DFT results

ZnPtZr₆ (Pm3̄) by GGA-PBEsol => VRH Poisson's ratio 0.356, longitudinal acoustic velocity (polycrystalline average) 4.514 km s⁻¹, aggregate shear-wave velocity VS 2.135 km s⁻¹, Debye temperature (elastic) 264.8 K
CaZrRhAl (F-43m) by GGA-PBEsol => VRH Poisson's ratio 0.325, longitudinal acoustic velocity (polycrystalline average) 5.279 km s⁻¹, aggregate shear-wave velocity VS 2.687 km s⁻¹, Debye temperature (elastic) 343.1 K
NbTiC (P4/nmm) by GGA-PBEsol => VRH Poisson's ratio 0.269, longitudinal acoustic velocity (polycrystalline average) 7.466 km s⁻¹, aggregate shear-wave velocity VS 4.199 km s⁻¹, Debye temperature (elastic) 587.2 K
half-Heusler TiNiGe (F-43m) by GGA-PBEsol => VRH Poisson's ratio 0.263, longitudinal acoustic velocity (polycrystalline average) 6.443 km s⁻¹, aggregate shear-wave velocity VS 3.656 km s⁻¹, Debye temperature (elastic) 495.6 K
SnSrBaGe (Amm2) by GGA-PBEsol => VRH Poisson's ratio 0.242, longitudinal acoustic velocity (polycrystalline average) 3.505 km s⁻¹, aggregate shear-wave velocity VS 2.044 km s⁻¹, Debye temperature (elastic) 210.5 K
RhSrKH₆ (F4̄3m) by GGA-PBEsol => VRH Poisson's ratio 0.262, longitudinal acoustic velocity (polycrystalline average) 4.238 km s⁻¹, aggregate shear-wave velocity VS 2.405 km s⁻¹, Debye temperature (elastic) 343.0 K
La3CoSn (Pm-3m) by HSE => VRH Poisson's ratio 0.273, longitudinal acoustic velocity (polycrystalline average) 3.663 km s⁻¹, aggregate shear-wave velocity VS 2.046 km s⁻¹, Debye temperature (elastic) 219.7 K
Tl₄As₃Bi (P4̄3m) by GGA-PBEsol => VRH Poisson's ratio 0.347, longitudinal acoustic velocity (polycrystalline average) 2.737 km s⁻¹, aggregate shear-wave velocity VS 1.325 km s⁻¹, Debye temperature (elastic) 138.6 K